1. Cr1 Ni5 in Cmmm: SOGGA volume 10.4 Å³/atom